We ran DFT-PBEsol on Al incorporated on the Ga sublattice (Al_Ga) in CaF2-type PtGa₂ (sublattice concentration 1/16) and found that its ΔE_sub is -0.41 eV.
We ran DFT-r2SCAN on B substituting for C in Zr2AlC MAX phase (P63/mmc) (1 in 8) and found that its ΔE_sub is 1.40 eV.
When Cl substituting for N in Ti4C3N (R-3m) (1 in 4) is calculated with SevenNet-l3i5 (machine-learned potential), the ΔE_sub is 2.26 eV.
We ran DFT-PBE on C incorporated on the N sublattice (C_N) (next to 1 Al and 5 Sc) in Sc₃AlN₄ (I4/mmm, No. 139) (sublattice concentration 1/16) (remark: doubtful) and found that its ΔE_sub is 3.73 eV.
When S incorporated on the Cl sublattice (S_Cl) in antiperovskite Na₃OCl (sublattice concentration 1/8) is calculated with DFT-r2SCAN, the ΔE_sub is 2.52 eV.
When Cu substituting for Co (site 1 of 2) in IrCo2NiSi4 (Pm) (1 in 8) is calculated with DFT (LDA) (remark: doubtful: it includes the strain energy of another functional's geometry), the ΔE_sub is 1.31 eV.
When Ir incorporated on the Fe sublattice (Ir_Fe) in cubic ferrous disulfide (sublattice concentration 1/8) is calculated with RPBE (remark: doubtful: it includes the strain energy of another functional's geometry), the ΔE_sub is 0.43 eV.
We ran DFT (LDA) on In incorporated on the Mg sublattice (In_Mg) (site 2 of 3) in MgZnO₂ (Cm, No. 8) (sublattice concentration 1/6) (remark: doubtful: the cell isn't fully relaxed) and found that its ΔE_sub is 3.35 eV.